DFT results

[r2SCAN+rVV10] BaSrTiSnO6 (Pmmm) (remark: doubtful: it includes the strain energy of another functional's geometry): mixing enthalpy with respect to P4/mmm Ba2TiSnO6 and P4/mmm Sr2TiSnO6 = 2.679 meV per atom